## bare Ag(111), ordered monolayer of the amine C4H11N (R-NH2 → RNH2*, R = butyl), 4.63 molecules per nm², 1 per cell
rev-vdW-DF2 results
remark: this kind of calculation missed its lab check
SAM thickness (uncoated surface's top atom to molecules' top atom, H atoms excluded): 6.8 Å

## clean TiN(100) surface, ordered monolayer of the carboxylic acid C12H25NO2 (R-COOH → RCOO* + ½ H2, R = 11-aminoundecyl), 3.2 molecules per nm², 2 per cell
rev-vdW-DF2 results
remark: this kind of calculation missed its lab check
SAM thickness (uncoated surface's top atom to molecules' top atom, H atoms excluded): 11.2 Å

## bare Ta(110) substrate, ordered monolayer of the carboxylic acid C13H10O2 (R-COOH → RCOO* + ½ H2, R = biphenyl-4-yl), 4.35 molecules per nm², 2 per cell
rev-vdW-DF2 results
remark: this kind of calculation missed its lab check; a carboxylate has bent over, and binds through its carbon too
SAM thickness (uncoated surface's top atom to molecules' top atom, H atoms excluded): 10.1 Å

## bare Pt(111) substrate, ordered monolayer of the alcohol C18H38O (R-OH → RO* + ½ H2, R = octadecyl), 3.75 molecules per nm², 1 per cell
rev-vdW-DF2 results
remark: this kind of calculation missed its lab check
SAM thickness (uncoated surface's top atom to molecules' top atom, H atoms excluded): 16.9 Å

## clean RuAl(110) surface, ordered monolayer of the alcohol C10H5F17O (R-OH → RO* + ½ H2, R = 1H,1H,2H,2H-perfluorodecyl), 3.19 molecules per nm², 2 per cell
rev-vdW-DF2 results
remark: this kind of calculation missed its lab check; r2SCAN+rVV10's magnetism here may be an artefact
SAM thickness (uncoated surface's top atom to molecules' top atom, H atoms excluded): 12.7 Å

## bare NiAl(110), ordered monolayer of the amine C8H19N (R-NH2 → RNH2*, R = octyl), 4.33 molecules per nm², 1 per cell
rev-vdW-DF2 results
remark: this kind of calculation missed its lab check
SAM thickness (uncoated surface's top atom to molecules' top atom, H atoms excluded): 10.7 Å